Simulation summary

compound & space group & case & functional & remark & result \\
\hline
CoAl & Pm-3m & interstitial O, most stable site, O next to 2 Co and 4 Al, O taken from H2O with release of H2 & PBEsol on rescaled r²SCAN geometries & not checked against measurements; run without spin, though r2SCAN would give the crystal moments & E_sol (no ZPE) 2.53 eV; heat of solution with the ZPE correction calculated in r2SCAN 2.31 eV \\
beta-Ga2O3 & - & O vacancy next to interstitial H (V_{O}–H_{i}), O site type: 3 × Ga at mean 1.91 Å, spin polarization 1 μB at q = +2 and 0 μB at q = +1, metastable minimum used for q = +1 & DFT (r2SCAN) & one charge is never the lowest (negative U); the pair isn't bound at some charges; the host also self-traps holes; such energies were too low in their lab check & photon energy of vertical emission on hole capture at charge +1, if radiative 0.12 eV; vertical absorption energy for exciting a valence band electron to the defect at charge +2 2.43 eV \\
the reaction SiBrCH3* → SiCH3* + Br* on Si-terminated TiSi(210) (axes b < c < a) & - & - & harmonic transition-state theory on rev-vdW-DF2 & this method missed its lab check on barriers & log10 of the forward rate constant in s⁻¹ at 200 °C 10.7; log10 of the forward rate constant in s⁻¹ at 300 °C 11.0; log10 of the forward rate constant in s⁻¹ at 400 °C 11.2; log10 of the backward rate constant in site⁻¹ s⁻¹ at 300 °C and unit coverages 12.3 \\
the aqueous cleavage of the B-O bond of B(OH)F-OSi(OH)3 (a cluster model of borosilicate glass) by F⁻ & - & 3 further explicit waters, etchant at 1 mol/L, associative path & r²SCAN-D4/SMD//B3LYP-D4 & this method missed its lab check; the change with temperature is unreliable; rough, as its top isn't a saddle & log10 of the Eyring rate constant per bond (s⁻¹) at 80 °C and 1 M etchant -0.4 \\
Pca2₁ HfO2 with 3.12% Ba on cation sites, compensated by vacancies on 1.56% of O sites & - & (111) film with εxx = εyy = -1% in the film plane, one Hf31BaO63 SQS supercell, homogeneous reversal, former spacer layers carrying the polarization afterwards and former polar layers acting as spacers & DFT (r2SCAN) & not checked against measurements; the saddle didn't fully converge & polarisation switching barrier 71.5 meV per formula unit \\
oxygen interstitial defect in amorphous In-Ga-Zn oxide of metal composition In:Ga:Zn = 10:1:1 & - & at a site where it rests at charge 0 as a peroxide ion, with O bonded to Ga at 1.86 Å, In at 2.40 Å, and O bonded to Zn at 2.19 Å, In at 2.20 Å, In at 2.22 Å, Fermi level at the conduction band minimum, against ½O2 & hybrid DFT (HSE06) & a learned potential made the glass; not checked against measurements, and a related check on crystals missed; one site in one model & defect formation energy, q = 0 1.01 eV; defect formation energy, q = -2 -0.82 eV \\
a-InGaZnO4 model prepared by cooling at 3 K/ps & - & O atom (neighbours Ga at 1.85 Å (which has 3 O), In at 2.19 Å (5 O), In at 2.20 Å (6 O); 3.21 Å from the defect) at an O vacancy (charge +1; the missing O was bonded to 1 Ga and 3 Zn; nearest metals Ga at 1.9 Å, Zn at 2.1 Å, Zn at 2.8 Å, Zn at 3.1 Å and Ga at 3.3 Å) & DFT (r2SCAN) & not checked against measurements; a learned potential made the glass; it may ionize in a larger cell; this form is never the stable one in HSE06 & A_iso(¹⁷O) -39.0 MHz; smallest-magnitude principal component of the oxygen-17 hyperfine interaction -28.4 MHz; ¹⁷O hyperfine coupling Ayy (intermediate-magnitude principal value) -28.5 MHz; ¹⁷O hyperfine principal value (largest in magnitude) -60.3 MHz \\
otherwise H-covered Si(110) & - & reaction SbCl3(g) → SbCl2* + Cl* (dissociative adsorption) at two bonded surface atoms (bare Si and bare Si), 1.25 nm² cell & r²SCAN+rVV10 & - & difference in zero-point energy between the product and the separated reactants (product minus reactants) 0.05 eV \\
the gas-phase reaction Y(iBu)3 → YH(iBu)2 + Me2C=CH2 & - & - & PBE0-D3(BJ) & not checked against measurements & enthalpy of reaction at 298 K 106.1 kJ/mol; molar reaction entropy Δ_rS_m at 298 K and 1 bar 176 J/(mol K) \\
a-InGaZnO (In:Ga:Zn = 2:2:1) & - & In atom (bonded to 6 O; to 5 O without the defect; 2.60 Å from the defect) at interstitial H (charge -1; as a hydroxyl; nearest metals Zn at 2.2 Å, In at 2.5 Å, In at 2.6 Å, Ga at 2.7 Å and Zn at 2.7 Å) & LAK on r²SCAN geometries & such values missed their lab check, which had only other elements; a learned potential made the glass; metals trap two of the electrons, and in HSE06 such forms are almost never as stable as charge +1; includes a lasting rearrangement of the glass & ¹¹⁵In quadrupole coupling C_Q (eQV_zz/h) -182 MHz \\
amorphous SiO2 with 4.1 OH per nm² & - & reaction OH* + pyrrole → NC4H4* + H2O, 1.45 nm² cell, gas at 10 Pa & transition-state theory on r²SCAN+rVV10 & this method missed its lab check on sticking probabilities; an approximate top, which may be no true saddle; one patch of a glass that a learned potential made; the adsorbed and transition states count from slightly different forms of the surface; the slab has a lower form & lg(r_net / s⁻¹) per site, competing pathways excluded, T = 150 °C -9.6; lg(r_net / s⁻¹) per site, competing pathways excluded, T = 250 °C -7.9; lg(r_net / s⁻¹) per site, competing pathways excluded, T = 350 °C -6.6; lg(r_net / s⁻¹) per site, competing pathways excluded, T = 450 °C -5.7 \\
rutile SnO2 & P42/mnm & interstitial H, charge +1, no free-carrier scattering, 1e20 defects/cm³, averaged over directions & PBEsol (partly with r²SCAN force constants) + T-matrix and Boltzmann transport & the same calculation in r2SCAN missed its lab check on dopants that give free carriers; the defect's scattering is probably a little low & lattice thermal conductivity (LTC) at T = 200 K 52.9 W m⁻¹ K⁻¹; lattice thermal conductivity (LTC) at T = 400 K 24.6 W m⁻¹ K⁻¹; lattice thermal conductivity (LTC) at T = 600 K 15.9 W m⁻¹ K⁻¹ \\
reaction Mo(CO)3(NH3)(g) + e⁻ → Mo(CO)3⁺(g) + NH3(g) + 2e⁻ & - & - & r²SCAN-D4//ωB97X-D3(BJ) & not checked against measurements & thermochemical threshold Eth(0 K) 9.49 eV \\
MgO & Fm-3m & interstitial B, in the lowest form on its migration path & DFT (r2SCAN) & an unsure charge correction; not checked against measurements & charge-state +3 relaxation volume, Fermi level pinned to the valence band edge 17.2 Å^3; relaxation volume in charge state +3 with the Fermi level at the conduction band minimum 46.6 Å^3 \\
anatase-type TiO2 containing 1 oxygen vacancy and 2 Ti-site In for every 16 formula units & - & zero-stress geometry in Pm, lowest-energy atomic arrangement found, directions of the perfect anatase cell, taking a ≤ b & DFT (LDA) & not checked against measurements & cell length a 3.744 Å; lattice parameter b 3.748 Å; c-axis length 9.791 Å; cell volume divided by the number of formula units 34.34 Å^3; maximum angular distortion of the unit cell from 90° 0.2 ° \\
tetragonal Hf0.5Zr0.5O2 (P42/nmc) whose cation sites are 6.25% Al and 6.25% Gd and whose O sites are 3.12% vacant for charge compensation & - & fully relaxed Hf14Zr14Al2Gd2O62 supercell, one special quasi-random structure & r²SCAN+rVV10 & not checked against measurements; the tetragonal cell is distorted, and is tetragonal only on average & pseudocubic lattice parameter, shortest axis 5.095 Å; intermediate edge length of the pseudocubic cell 5.100 Å; longest pseudocubic lattice parameter 5.154 Å \\
Al3Ru2 & I4/mmm & W dopant on a Ru site (W_{Ru}) & LAK + defect scattering theory & not checked against measurements & average residual resistivity per at.% over crystal directions, dilute limit 31.4 μΩ cm per at.% \\
a polycrystalline fcc Ag interconnect line with a 1 nm nonconducting liner & - & trench twice as deep as wide, 295 K, diffuse walls, grains as long as the conductor is wide & r²SCAN + a Boltzmann-Landauer line model & not checked against measurements; some of the line model's inputs missed their lab checks; the grain boundaries' resistance may not be converged; the grain boundaries' resistance may depend on the cell & line resistance (8 nm trench width) 1570 Ω/μm; line resistance (10 nm trench width) 735 Ω/μm; line resistance (15 nm trench width) 203 Ω/μm; line resistance (20 nm trench width) 86.2 Ω/μm; line resistance (50 nm trench width) 7.02 Ω/μm; line resistance (12 nm trench width) 407 Ω/μm \\
bare Pnma-NiSi(010) (shortest cell edge along b) & - & surface Si atom (bonded to 4 Ni and Si, and to O of the adsorbate; 0.1 Å above the adsorbate-free surface's top heavy atom) beside intact adsorbed SiMe3(OMe), 0.89 nm⁻² coverage & PBEsol ΔSCF on r²SCAN+rVV10 geometries & its lab check passed, but had no case like this; the thin slab distorts; the surface is metastable, as it has a lower form & Si 2p3/2 core-electron binding energy (CEBE) from EF on a scale anchored to one measured line 100.25 eV; Si 2p3/2 core-level shift with respect to the substrate line 0.49 eV \\
a-InGaZnO (In:Ga:Zn = 3:1:1) & - & O atom (bonded to 3 In and 1 Ga; 3.20 Å from the defect) at interstitial H (charge -1; as a hydroxyl; nearest metals Zn at 2.5 Å, Ga at 2.5 Å, Zn at 2.5 Å, In at 2.6 Å and In at 2.8 Å) & DFT (r2SCAN) & such values missed their lab check; a learned potential made the glass; it may ionize in a larger cell; metals trap two of the electrons, and in HSE06 such forms are almost never as stable as charge +1; includes a lasting rearrangement of the glass & ¹⁷O quadrupolar coupling constant C_Q -2.56 MHz; asymmetry parameter η of the electric field gradient tensor 0.88 \\
amorphous In-Al-Zn oxide (In:Al:Zn = 1:1:1) & - & - & hybrid DFT (HSE06) & a learned potential made the glass; not checked against measurements & In share of the HOMO 2 %; Al share of the HOMO 1 %; Zn share of the HOMO 10 %; O share of the HOMO 87 % \\
Al & Fm-3m & Mo-H pair (Mo on Al's site and interstitial H), 108-site supercell, 1.75 Å apart, sharing 4 host neighbours, H beside 5 Al & DFT (r2SCAN) & - & relaxation volume change ΔV_rel on pairing -0.8 Å^3; max. displacement of a matrix atom 0.08 Å; partial charge on molybdenum from Bader analysis -1.70 e; closest Mo-Al contact 2.79 Å; off-center displacement of Mo 0.01 Å; partial charge on hydrogen from Bader analysis -1.07 e \\
hydrogen interstitial (H_i) in amorphous In-Ga oxide with In:Ga = 2:1 & - & number of atoms: 180, sample index: 7, Fermi level: CBM, reference: ½H2 & HISS & a learned potential made the glass; the activation energy is too high, to judge by measurements & ΔEf(min) + ΔEm(long-range) for charge state +1 0.37 eV \\
oxygen vacancy near the a-HfO2/a-InGaZnO4 interface & - & 1.1 Å into the amorphous HfO2 from interface 1, total charge +2, reaction: H in the O vacancy + H on a nearby anion → the vacancy + H2 & r²SCAN + harmonic transition-state theory & one path at one site in one model; only H's modes are counted; no tunnelling; not checked against measurements & forward-rate isotope ratio, H over D, at T = 125 °C 2.1; forward-rate isotope ratio, H over D, at T = 400 °C 1.7 \\
one Fe atom on suspended single-layer h-BN with a 21.8° tilt GB made of 5-7 rings, B-B bonded & - & binding site reached from above the sheet & r²SCAN+rVV10 & - & Bader partial charge of iron 0.28 e; Hirshfeld-partitioned spin magnetization on Fe 3.69 μB; total spin moment M_tot 4 μB; shortest Fe–B distance d_min 2.13 Å \\
amorphous-phase HfO2, θ(F) = 6.7 nm⁻² & - & reaction HfCl* + F* + SiCl4(g) → HfCl2* + SiFCl3(g) at a top Hf atom (originally bonded to 5 F and 1 O), 1.19 nm² supercell & RPBE//r²SCAN+rVV10 & not checked against measurements; a state may be metastable; one patch of a glass that a learned potential made; the surface is metastable, as it has a lower form & reaction energy of the ligand's uptake -0.16 eV \\
bare Cu(111) slab & - & TaCl5 adsorbed on a full inhibitor layer of butanethiol (bound by BuSH → C4H9S* + ½ H2; 6.1 per nm²), less one molecule per cell,, surface cell area 1.48 nm² & transition-state theory on rev-vdW-DF2//r²SCAN+rVV10 & not checked against measurements; with estimated vibrations & Arrhenius activation energy for molecular desorption (400 °C) 0.49 eV; log10 of the molecular desorption rate constant in s⁻¹ at 250 °C 11.9; log10 of the molecular desorption rate constant in s⁻¹ at 400 °C 13.0 \\
gas-phase dissociation Hmmp → CH3OCH2C(CH3)2 + OH & - & parent molecule: 1-methoxy-2-methyl-2-propanol & PBE0-D3(BJ)//ωB97X-D3(BJ) & not checked against measurements & dissociation energy at 0 K 3.92 eV \\
gas-phase dissociation C2HF3⁺ → CHF=CF⁺ + F & - & parent molecule: trifluoroethylene & ωB97M-V//ωB97X-D3(BJ) & not checked against measurements; a ground state's spin is unsure & reaction energy for dissociation at 0 K 5.34 eV \\
second transition state of H2SO4-aided water attack on the SiO2 model cluster Si(OSiH3)(OH)2-OSiH3 in aqueous solution (Si–O cleavage pathway) & - & 3 further explicit waters, etchant at 1 mol/L, its parts already together, associative path; at this point: 2 H transfers & ωB97M-V/SMD//B3LYP-D4 & - & WBI(Si–O_leaving) 0.41; IAO charge on the central Si atom 1.88 e; IAO atomic charge on the departing O atom -0.85 e \\
deprotonation of [CoCl2(H2O)4] in water to give [CoCl2(OH)(H2O)2]⁻, H2O and H⁺ & - & - & r²SCAN-D4/SMD//B3LYP-D4 with no outer waters and a literature proton hydration energy & the same calculation in ωB97M-V/SMD missed its lab check; the method's mean absolute error on like measurements is 4.0 log units & pKa value at 25 °C 9.1 \\
Al3N4Y & Cm & Ni dopant on an Y site (Ni_{Y}), atomically ordered alloy & r²SCAN with HSE06 band edges & less sure for a partly filled d or f shell; a charge may not be stable; the carriers may be the host's own; the host's gap may be too narrow; this method missed its lab check & E(3+/2+) - E_VBM 0.21 eV; E_CBM - E(3+/2+) 3.50 eV; E(2+/1+) - E_VBM 0.26 eV; E_CBM - E(2+/1+) 3.45 eV \\